First-principles data

BiCr2TaO8 in Cmmm | r²SCAN+U shifted to the HSE06 gap | RI (long-wavelength limit): 2.45 | clamped-ion dielectric permittivity ε(∞): 6.00 | real part of the complex refractive index at 589 nm: 2.73 | static electronic birefringence: 0.239 | birefringence at 589 nm: 0.608 | energy at which direct absorption first reaches 1 per micrometre: 1.63 eV
MgTi$_{2}$O$_{4}$ in Imma | r²SCAN+U shifted to the HSE06 gap | RI (long-wavelength limit): 2.13 | clamped-ion dielectric permittivity ε(∞): 4.52 | real part of the complex refractive index at 589 nm: 2.33 | static electronic birefringence: 0.060 | birefringence at 589 nm: 0.106 | energy at which direct absorption first reaches 1 per micrometre: 2.37 eV
Tl$_{3}$PmHo$_{2}$Se$_{6}$ in C2/m | r²SCAN+rVV10 shifted to the HSE06 gap | RI (long-wavelength limit): 2.74 | clamped-ion dielectric permittivity ε(∞): 7.52 | real part of the complex refractive index at 589 nm: 3.00 | static electronic birefringence: 0.083 | birefringence at 589 nm: 0.108 | energy at which direct absorption first reaches 1 per micrometre: 2.79 eV
defect chalcopyrite cadmium indium telluride in I$\bar{4}$ | r²SCAN shifted to the HSE06 gap + spin-orbit coupling | RI (long-wavelength limit): 2.91 | clamped-ion dielectric permittivity ε(∞): 8.48 | real part of the complex refractive index at 589 nm: 3.41 | static electronic birefringence: 0.019 | birefringence at 589 nm: 0.012 | energy at which direct absorption first reaches 1 per micrometre: 1.53 eV
C$_{14}$H$_{10}$ClNO$_{6}$ in P$\bar{1}$ | r²SCAN+rVV10 shifted to the HSE06 gap | RI (long-wavelength limit): 1.80 | clamped-ion dielectric permittivity ε(∞): 3.24 | real part of the complex refractive index at 589 nm: 1.86 | static electronic birefringence: 0.553 | birefringence at 589 nm: 0.633 | Abbe's number: 18
TlPSe2S in Immm | r²SCAN+rVV10 shifted to the HSE06 gap | RI (long-wavelength limit): 2.66 | clamped-ion dielectric permittivity ε(∞): 7.09 | real part of the complex refractive index at 589 nm: 2.96 | static electronic birefringence: 0.308 | birefringence at 589 nm: 0.463 | energy at which direct absorption first reaches 1 per micrometre: 1.92 eV
C14H13AgN2O10 in P-1 | r²SCAN+rVV10 shifted to the HSE06 gap | RI (long-wavelength limit): 1.75 | clamped-ion dielectric permittivity ε(∞): 3.05 | real part of the complex refractive index at 589 nm: 1.79 | static electronic birefringence: 0.255 | birefringence at 589 nm: 0.284 | Abbe's number: 25
Tl$_{4}$HgCl$_{4}$ in I4/m | r²SCAN shifted to the HSE06 gap + spin-orbit coupling | RI (long-wavelength limit): 2.25 | clamped-ion dielectric permittivity ε(∞): 5.04 | real part of the complex refractive index at 589 nm: 2.47 | static electronic birefringence: 0.207 | birefringence at 589 nm: 0.335 | energy at which direct absorption first reaches 1 per micrometre: 2.55 eV